Computed values

| Compound | Space group | Case | Method | Result |
|---|---|---|---|---|
| hexagonal Sc2NSe | P63/mmc, no. 194 | - | phonons alone in PBEsol, at 300 K | electron MFP at room temperature 5.7 nm |
| trigonal Be3Ba2N3Cl | P321, no. 150 | - | r2SCAN+rVV10 | atomic volume 19.2 Å3/atom |
| Nb2MoTe2 | I4/mmm | - | vdW-DF-cx | atomic volume 21.5 Å3/atom |
| ZnPt(CN)4 | P42/mcm | - | r2SCAN+rVV10 | magnetic moment 0.00 μB/atom |
| monoclinic tungstic oxide (WO3) | Cc, no. 9 | - | r²SCAN | E_compound − E_competing phases 25 meV/atom |
| cubic Pd7Ca8 | Pm-3m, no. 221 | - | r²SCAN | calculated band gap Eg 0.00 eV |
| YHfO2N | R3m | gap: HSE06, wavelength: 589, thickness: 500 | r2SCAN+rVV10 with independent particles and HSE06's gap | IPA optical dielectric constant 4.68 |
| cubic CuK3O | Pm-3m, no. 221 | - | r²SCAN | me* 0.41 m_e |
| BaIr2Ge2 | I4/mmm | - | r²SCAN | line resistivity at 8 nm linewidth and 300 K (square cross-section, r2SCAN) 28.7 μΩ cm |
| CsIF2 | C2/m | - | r2SCAN+rVV10 | calculated minimum direct band gap 3.55 eV |
| orthorhombic AlReSi | Pnma, no. 62 | - | time-dependent r2SCAN | position of the main maximum of −Im(1/ε) in TD-DFT 21.7 eV |
| orthorhombic VMg2BiO6 | Cmcm, no. 63 | - | HSE | calculated minimum direct band gap 4.69 eV |
| Zr3P2Te2 | R-3m | - | r2SCAN+rVV10 | atomic volume 23.4 Å3/atom |
| hexagonal In3BiY2O9 | P63cm, no. 185 | - | r²SCAN | modulus of elasticity in shear 59 GPa; elastic modulus (E) 157 GPa |
| cubic PaCsO3 | Pm-3m, no. 221 | - | r2SCAN, of the electrons alone, at long wavelengths | refractive index 2.143; optical birefringence 0.000 |
| tetragonal RuZrSi3 | I4mm, no. 107 | - | r²SCAN | atomic volume 15.9 Å3/atom |